DFT results

crystal & space group & case & method & remark & result \\
\hline
ordered Si0.25Ge0.75 & P-4m2, No. 115 & - & PBEsol & - & bulk elastic modulus 75 GPa \\
MnPS3 & C2/m, No. 12 & isolated sheet, 1 monolayer & r²SCAN+rVV10 & not the ground state & net magnetic moment μ 1.0 Bohr magnetons per atom \\
GaB2N2As & Cm, No. 8 & neutral V_B (2-fold site), periodic cell with 36 atoms & PBE & - & calculated HOMO-LUMO energy gap ΔE_HL 0.000 eV \\
Ga2AlP2As & P3m1, No. 156 & neutral P_Al, periodic cell with 24 atoms & r2SCAN & - & mean outward displacement of first-shell atoms from the defect site 0.024 Å; maximum host-atom displacement 0.062 Å \\
InAs & R-3m & Sn substituting for In, under +0.8% of biaxial strain in the (111) plane, 12.5% Sn & PBEsol & - & DOS within ~0.4 eV of E_F 0.456 states/eV per atom \\
ordered Hg0.8Zn0.2Te & Imm2, No. 44 & - & PET-OMat-S+D3(BJ) (machine-learned potential) & - & lowest zone-center optical phonon frequency (negative if imaginary) 15.73 cm⁻¹ \\
PbGeSSe(100) surface & Pmn21, No. 31 & 6.0 Å thin film & PBEsol & doubtful: the cell's symmetry or starting geometry may have kept it from a lower structure & ionization energy 4.5 eV \\
Ru2CoCuAl8 & P4/mmm, No. 123 & Pd_Ru (next to 8 Al and 2 Co), site fraction 1/8 & MACE-MPA-0 (machine-learned potential) & - & energy of substitution 0.5 eV \\
PdNi & - & (110) surface slab, slab thickness ca. 9 Å, Miller indices {100} in the underlying cubic lattice, Ru substitution at the outermost Pd positions & PBEsol & - & net magnetic moment μ 0.8 Bohr magnetons per atom \\
Co3Pd2(110) surface & I4/mmm, No. 139 & 5.5 Å thin film & PBEsol & - & DOS within ~0.2 eV of E_F 1.216 states/eV per atom; spin polarization near E_F -70.25 %; highest spin moment of any atom 2.045 μB \\
NaCl-type YbS(001) surface & - & 17.0 Å thin film & r2SCAN & 4f levels left out & E_vac − E_CBM 2.5 eV \\
ordered GaAs0.4Sb0.6(11-20) surface & R3m, No. 160 & 4.3 Å thin film & PBEsol & - & ionization energy 5.0 eV \\
FeNiB2(010) surface & Amm2, No. 38 & 7.3 Å thin film & PBE & - & E_vac − E_F 4.7 eV \\
Li3As & P6/mmm & (11-20) surface, 9.0 Å film & HSE06@PBE & - & calculated minimum vertical band gap 1.966 eV \\
ordered In0.2Al0.8P(11-20) surface & R3m, No. 160 & 3.9 Å thin film & PBEsol & - & ionization energy 5.9 eV \\
ordered Hf0.25Zr0.75O2 & P1, No. 1 & - & TPSS & doubtful: it includes the strain energy of another functional's geometry & heat of formation -3.5 eV/atom \\
InGaSe2 & P-3m1 & sheet, 1 layer & LDA & doubtful & ionization energy 6.2 eV \\
Cd3SeTe2 & Cm, No. 8 & - & r2SCAN & - & volume per atom 33 Å³ per atom \\
In3AlP4 & P3m1 & (11-20) surface, 6.1 Å film & PBEsol+D3 & doubtful: it includes the strain energy of another functional's geometry & surface energy 0.9 J/m² \\
Ni2GaAs(100) surface & Pmn21, No. 31 & 6.9 Å thin film & LDA & - & DOS within ~0.2 eV of E_F 0.540 states/eV per atom \\
W2MoSi6(001) surface & Fmmm, No. 69 & 20.4 Å thin film & PBE & - & E_vac − E_F 4.3 eV \\
rutile GeO2(100) surface & P42/mnm, No. 136 & 11.0 Å thin film & TPSS & - & E_vac − E_CBM 6.0 eV \\
rock-salt SnAs & Fm-3m & (001) surface, 17.2 Å film & PBEsol & - & average nearest-neighbour interatomic distance 2.799 Å; film thickness measured between the outermost atomic centers 14.52 Å; shortest nearest-neighbor distance 2.763 Å \\
Al4TeSe2S & P3m1, No. 156 & As_Se (site 2 of 2), site fraction 1/8 & PBE+D3(BJ) & doubtful: the moment doesn't fit the electron count, so bands are partly filled on this k-mesh & calculated maximum bandgap in the neighbourhood of the Fermi energy 0.755 eV; calculated HOMO-LUMO energy gap ΔE_HL 0.000 eV \\